{"compound": "C3Nb3Zr", "space_group": "R3m", "method": "r²SCAN", "a [Å]": 3.178, "lattice parameter c [Å]": 31.23, "theoretical density [g/cc]": 7.404, "mean nearest-neighbor separation [Å]": 2.220, "minimum nearest-neighbour distance [Å]": 2.154}
{"compound": "stannite-type Cu2HgSiTe4", "system": "ruthenium-on-silicon substitution, 1 out of 5", "method": "SevenNet-l3i5 (machine-learned potential)", "substitution energy [eV]": 1.0}
{"compound": "Al6CoFeRu4", "space_group": "Amm2", "method": "r2SCAN+rVV10", "remark": "not the ground state", "net magnetization [μB per atom]": 0.2}
{"compound": "Hf3ScZn8", "space_group": "P3m1", "method": "N12", "D(E) averaged from about 0.4 eV below to about 0.4 eV above E_F [states/eV per atom]": 0.912}
{"compound": "GeNiO3", "space_group": "R-3", "method": "HSE", "cell volume per atom [Å3/atom]": 10}
{"compound": "AsBiRu", "space_group": "P21/c", "method": "GGA-PBEsol", "D(E) averaged from about 0.4 eV below to about 0.4 eV above E_F [states/eV per atom]": 0.648}
{"compound": "AsGeSbSr2 (100)", "space_group": "P-1", "system": "slab thickness = 13.5 Å", "method": "r²SCAN", "EA [eV]": 3.0}
{"compound": "Ag2Se3Si", "space_group": "P21/c", "method": "r²SCAN", "average electron effective mass [m0]": 0.17}
{"compound": "S6Sn2Te", "space_group": "P-31m", "system": "2D form, 2 monolayers", "method": "revTPSS", "VBM depth below vacuum [eV]": 6.0}
{"compound": "NbWS2Te2", "system": "neutral W vacancy in a sheet, 36-atom cell", "method": "r²SCAN", "vertical distance between the top and bottom atoms [Å]": 4.335, "average displacement of first-nearest-neighbor atoms away from the defect site [Å]": 0.007, "maximum change in position of a host atom [Å]": 0.577}
{"compound": "alpha-SnSe", "space_group": "Pnma", "system": "sheet, 3 layers", "method": "rev-vdW-DF2", "directional harmonic mean hole mass ⟨1/m_h*⟩⁻¹ [m0]": 0.203}
{"compound": "Ti3W4", "space_group": "Fmm2", "method": "r²SCAN", "a [Å]": 3.174, "b lattice parameter [Å]": 4.528, "lattice parameter c [Å]": 31.52, "theoretical density [g/cc]": 12.89, "mean nearest-neighbor separation [Å]": 2.717, "minimum nearest-neighbour distance [Å]": 2.704}